DFT results

Task: estimate the GGA-PBE result for Ti3PdO (Pm-3m).
Answer: largest atom-resolved magnetic moment 0.15 Bohr magnetons, saturation magnetisation μ_0M_s 0.13 T, magnitude of the spin polarisation P at the Fermi energy 42 % and ferromagnetic stabilization energy relative to the lowest competing magnetic order 3 meV per magnetic atom

Task: estimate the r²SCAN result for NbMnBe (No. 74).
Answer: ΔEf -0.13 eV/atom

Task: estimate the r²SCAN result for Eu₂Be₃SiP₂ (No. 156).
Answer: bulk modulus K 74 GPa

Task: estimate the HSE result for Ba2PtO3 (Immm).
Answer: total magnetic moment per atom 0.00 μB/atom